Crystal & Case & Theory & Remark & E_B(Ru 3d5/2) (E_F = 0, calibrated to one experimental line) [eV] & Binding energy offset of the ruthenium 3d5/2 photoemission peak from the substrate's own peak [eV] \\
\hline
(2×2)-O_hcp/Ru(0001) at θ_O = 0.25 & surface Ru atom (bonded to 9 Ru, and to O of the adsorbate; 1.1 Å below the adsorbate-free surface's top heavy atom) beside intact adsorbed WOCl4, coverage 0.99 per nm² & RPBE ΔSCF on r2SCAN+rVV10 geometries & its lab check passed, but had no case like this; at best metastable, as a reacted form is lower & 279.68 & -0.32 \\